Simulation summary

We ran r2SCAN meta-GGA on Sc3Bi (I4/mmm) and found that its d ln M/d ln V is 0.34 and its modulus of hydrostatic compression is 63.9 GPa.

When C5H4ClNO2 (P2_1/c) is calculated with r2SCAN+rVV10, the electron DOS effective mass is 2.2 m0, the electron effective density of states (Nc) at room temperature is 8e+19 cm^-3, the energy separation to the next conduction band is 0.00 eV, the mh is 4.0 m0, the hole density-of-states effective mass is 8.7 m0 and the effective density of states in the valence band at room temperature is 6.5e+20 cm^-3.

When Ca2(C2O4)Cl2·2H2O (C2/m) is calculated with r2SCAN meta-GGA, the energy separation between the two highest valence bands is 0.21 eV.

When TaIr4Al3 (P4/mmm) is calculated with r2SCAN meta-GGA, the bulk modulus K is 266 GPa.

We ran r2SCAN meta-GGA on Ir2ZnSi (Fm-3m) and found that its density of states at the Fermi energy is 0.31 per eV per atom.

When CdPa2O6 (Immm) is calculated with r2SCAN meta-GGA, the volume per atom is 13 Å³/atom.

We ran r2SCAN meta-GGA on LaYPtGa (Amm2) and found that its per-atom electron population of the occupied La(5d) states is 2.2, its mean energy of the filled lanthanum 5d states measured from the Fermi level is -2.13 eV, its per-atom electron population of the occupied La(4f) states is 0.2, its mean energy of the filled lanthanum 4f states measured from the Fermi level is -1.86 eV, its per-atom electron population of the occupied Y(4d) states is 1.8 and its mean energy of the filled yttrium 4d states measured from the Fermi level is -2.02 eV.

We ran r2SCAN+rVV10 on C11H12ClN3S2 (P-1) and found that its volume per atom is 11 Å³/atom.